crystal & symmetry & case & functional & remark & result \\
\hline
NdVO4 (neodymium vanadium oxide) & I4_1/amd & temperature: 300 & Boltzmann equation in PET-OMat, on a structure that the potential relaxed and DFT didn't & - & share of the lattice thermal conductivity that is tunnelling between modes at 300 K by the Boltzmann equation in a learned potential 4.00 %; share of the heat-carrying phonons' scattering that is by four-phonon collisions at 300 K by the Boltzmann equation in a learned potential 9.0 %; free path beyond which half of the heat is carried at 300 K by the Boltzmann equation in a learned potential 37.9 nm; lattice thermal conductivity along a at 300 K by the Boltzmann equation in a learned potential 5.84 W/(m K); lattice thermal conductivity along b at 300 K by the Boltzmann equation in a learned potential 5.84 W/(m K); lattice thermal conductivity along c at 300 K by the Boltzmann equation in a learned potential 9.67 W/(m K) \\
NaCuHfSe3 & Pnma & - & Meep, on r²SCAN with the gap of HSE06 & - & wire-grid extinction ratio at 193 nm 31.7 dB; wire-grid transmittance at 193 nm 26 % \\
Er2FeGe4 & Amm2 & - & r²SCAN+rVV10 & 4f moments left out & magnetic moment 0.00 μB per atom \\
Dy3GaO6 & Cmc21 & - & HSE & - & density 8.22 g/cm³; energy above competing phases 2 meV/atom \\
Si2Te & P2/c & temperature: 300 & Boltzmann equation in r²SCAN+rVV10 & - & mean width of the phonons, as a share of their frequency, in r2SCAN with dispersion forces at 300 K 0.9 %; share of the lattice thermal conductivity that is tunnelling between modes at 300 K by the Boltzmann equation in r2SCAN 0.60 % \\
ZrSnO4 (zirconium tin oxide) & P2/c & (010) slab & r²SCAN+rVV10 & - & surface energy 1.66 J/m² \\
NaInS2 (sodium indium sulfide) & I-42d & - & r²SCAN+rVV10 & - & shear modulus 8 GPa; Young's modulus 22 GPa \\
Ti2Si (titanium silicide) & I4/mcm & - & r²SCAN & - & shear modulus 109 GPa; Young's modulus 263 GPa \\
Li-Sr-Tl compound LiSr3Tl & Cmcm & - & r²SCAN+rVV10 & - & magnetic moment 0.01 μB per atom \\
AgZn2F5 (silver zinc fluoride) & Cmcm & - & r²SCAN0 & - & volume 12.8 Å³ per atom \\
BaMn2O4 (barium manganese oxide) & P2_1/c & - & r²SCAN+U & - & formation energy -2.38 eV per atom \\
Be2Ge2Sb3P & C2 & - & HSEsol & - & theoretical band gap 0.52 eV \\
Cd5OS4 & I-4 & - & r²SCAN+rVV10 & - & density 5.13 g/cm³; energy above competing phases 44 meV/atom; cohesive energy 3.03 eV/atom \\
BaGdPd4Si4 (barium gadolinium palladium silicide) & P4/mmm & - & r²SCAN & - & density 7.21 g/cm³; energy above competing phases 66 meV/atom; cohesive energy 4.91 eV/atom; states at Fermi level 0.50 per eV per atom \\
MgZrBi & P4/nmm & - & r²SCAN+rVV10 & - & formation energy -0.23 eV per atom \\
Ag2In2Se3S & C2 & - & r²SCAN+rVV10 & - & density 5.61 g/cm³; energy above competing phases 2 meV/atom; cohesive energy 3.35 eV/atom \\
Li-Sn compound Li5Sn2 & R-3m & - & r²SCAN+rVV10, with independent particles & - & film's extinction coefficient k at 248 nm 2.58; film's refractive index n at 248 nm 1.00 \\
Y2Al2Ge3 (yttrium aluminum germanide) & C2/m & - & r²SCAN & - & ratio of the second-greatest to the greatest of the three principal plasma energies 0.86; share of sunlight that a flat surface absorbs 51 %; transmittance of daylight through a film 200 nm thick 0.00 %; plasmonic quality −ε1/ε2 at 555 nm 0.00; reflectance at 555 nm 48 %; contrast of the reflectance between polarisations at 555 nm 6 points \\
ordered MgTe0.8Se0.2 & I-4m2 & - & HSEsol & - & static dielectric constant 7.3 \\
Cs2Ti4O9 (cesium titanium oxide) & C2/m & - & HSE & - & theoretical band gap 4.75 eV \\
ordered SnTe0.8S0.2 & R3m & - & r²SCAN+rVV10 & - & density 6.27 g/cm³; energy above competing phases 29 meV/atom; cohesive energy 3.34 eV/atom \\
Al2WO6 (aluminum tungsten oxide) & P-31m & - & r²SCAN & - & lattice thermal conductivity along a at 300 K by the Boltzmann equation in r2SCAN 21.37 W/(m K); lattice thermal conductivity along b at 300 K by the Boltzmann equation in r2SCAN 21.37 W/(m K); lattice thermal conductivity along c at 300 K by the Boltzmann equation in r2SCAN 25.79 W/(m K); free path beyond which half of the heat is carried at 300 K by the Boltzmann equation in r2SCAN 66.6 nm; mean lattice thermal conductivity with one isotope of each element at 300 K by the Boltzmann equation in r2SCAN 23.08 W/(m K); share of the heat-carrying phonons' scattering that is by four-phonon collisions at 300 K by the Boltzmann equation in r2SCAN 2.3 % \\
Ta-Mn compound TaMn3 & Fm-3m & - & r²SCAN & - & shear modulus 66 GPa; Young's modulus 165 GPa \\
Li2MgH4 (lithium magnesium hydride) & Cmmm & (110) slab & r²SCAN+rVV10 & - & surface energy 0.31 J/m² \\
Zn2Ge3O8 & P6_3mc & - & r²SCAN+U & - & shear modulus 72 GPa; Young's modulus 190 GPa \\
CdSnGeSbP & P1 & - & r²SCAN & - & electron-phonon coupling λ with 0.1 holes per atom in r2SCAN 0.42; logarithmic mean energy of the phonons that couple with 0.1 holes per atom in r2SCAN 7.9 meV; superconducting temperature by anisotropic theory with 0.1 holes per atom in r2SCAN 0.4 K; superconducting temperature with 0.1 holes per atom in r2SCAN 0.4 K \\
ilmenite CdSnO3 & R-3 & - & AMSET without the carriers' screening of phonons (r²SCAN's bands fitted to HSE06's, with spin-orbit coupling) & - & mobility of electrons at 900 K by AMSET 25 cm²/(V s); peak power factor with electrons at 900 K by AMSET 2.9 μW/(cm K²); Seebeck coefficient with 10¹⁹ electrons per cm³ at 900 K by AMSET -241 μV/K; peak figure of merit with electrons at 900 K for an assumed lattice 0.21; mobility of electrons at 900 K by AMSET along the second-best axis 26 cm²/(V s); rate at which polar phonons scatter electrons in the pure crystal at 900 K 280.2 per ps \\
ScTi2N3 (scandium titanium nitride) & I4/mmm & (001) slab & r²SCAN & - & surface energy 1.40 J/m² \\
VNiGe (vanadium nickel germanide) & Pnma & - & r²SCAN & - & largest atomic moment 1.72 μB; magnetisation 0.00 T; size of the spin polarisation at Fermi level 0.00 %; lead of parallel spins over the best other order -109 meV per magnetic atom \\
Ag2TeS2 & C2/m & - & r²SCAN+rVV10, from the Fermi surface & - & mean plasma frequency 2.63 eV \\
Tl4GeS4 & Cc & (010) slab & r²SCAN+rVV10 & - & surface energy 0.28 J/m² \\
ordered HgTe0.8S0.2 & P3m1 & - & r²SCAN+rVV10 & - & volume 32.9 Å³ per atom \\